Calculations on Cd on Si's site in diamond cubic Si [Fd-3m] (charge +1, spin 3/2, about Td symmetry, nucleus: Si with 4 Si at 2.33 to 2.36 Å, 3.89 Å from the atom with the most spin, mean of 12 alike) with PBEsol on HSE06 geometries yield a spin-up minus spin-down electron count in the atom's Voronoi cell of 0.035 electrons. With r2SCAN on HSE06 geometries, we obtain for Cl on C's site next to interstitial H in 4H-SiC [P63mc] (4H polytype, charge +1, spin 1/2, on the quasi-cubic site of C, about C1 symmetry, nucleus: Cl with 4 Si at 2.21 to 2.51 Å, part of the defect, 2.51 Å from the atom with the most spin) a spin-up minus spin-down electron count in the atom's Voronoi cell of 0.023 electrons. Calculations on interstitial F in alpha-quartz SiO2 [P3221] (charge 0, spin 1/2, about C1 symmetry, nucleus: Si with 4 O at 1.61 to 1.62 Å, 6.52 Å from the atom with the most spin) with PBEsol on HSE06 geometries yield a spin-up minus spin-down electron count in the atom's Voronoi cell of 0.001 electrons.